compound, space group, system, method, remark, result, experiment
SnCdN2, I-42d, -, PET-OMat-S (machine-learned potential), -, lowest optical phonon frequency at Γ (imaginary shown as negative) 98.99 cm-1, -
Zn4Mg6AuCu, Imm2, -, PBEsol, doubtful: the cell and its end members may not have kept one structure, energy relative to the composition-weighted average of AuMg3Zn2 and CuMg3Zn2 in their Amm2 forms 7.245 meV atom⁻¹, -
CuCa2Sr, P4mm, -, HSE06, -, calculated band gap 0.00 eV, -
CuNi, R-3m, -, PBEsol, -, lowest optical phonon frequency at Γ (imaginary shown as negative) 95.83 cm-1, -
β-PbO, -, -, HSE06, -, calculated band gap 2.95 eV, "band gap 2.7 eV (orthorhombic, indirect)"
WMoHfC2, R3m, -, SevenNet-0 (machine-learned potential), without LO-TO splitting, maximum zone-center phonon frequency (no LO-TO splitting) 582 cm-1, -
SnInCu, F-43m, -, PET-OMAD-S (machine-learned potential), -, cell volume per atom 21.0 Å³ per atom, -
ScCdAsSe, R3m, -, mBEEF, doubtful, harmonic average of the effective mass of holes over crystal directions 1.928 m_e, -
ScCsS2, P63/mmc, P = 6 GPa, PBEsol, -, calculated band gap 1.28 eV, -
K2GeBr4, C2/m, "+1% biaxial strain in the (001) plane, other dimensions held", r²SCAN+D3(BJ), -, calculated band gap 2.59 eV, -
ordered Hg0.25Cd0.75Se0.25Te0.75, P3m1, -, LDA, -, elastic constant C44 12.23 GPa; isotropic Poisson ratio (VRH) 0.362; isotropic aggregate VP 3.202 km s⁻¹; S-wave velocity of the polycrystalline material 1.490 km s⁻¹; θD from the mean sound velocity 157.2 K, -
Ga2AlNP2, I-4m2, +1.5% uniaxial strain along [001], MS-PBEl, -, cell volume per atom 17.4 Å³ per atom, -
D019 Al3Ti, -, -, PBEsol+DMFT, -, maximum PM-phase persistent d-shell moment 0.180 μ_B; largest instantaneous d-shell moment m_inst 1.675 μ_B; quasiparticle mass enhancement 1.142, -
GaIr2Zr, I4/mmm, -, OFR2, -, cell volume per atom 15.6 Å³ per atom, -
LuCoIrGe2, I-4m2, -1.5% biaxial strain in the (001) plane, r2SCAN, -, electronic density of states near the Fermi level (within about 0.2 eV) 0.345 states/eV per atom; strain energy Es 6.527 meV atom⁻¹; avg. in-plane stress (+ = tension) -4.379 GPa, -
hexagonal WC, -, uniaxially strained by +2.4% along [0001], HSE12+SOC, without LO-TO splitting, maximum zone-center phonon frequency (no LO-TO splitting) 635 cm-1, -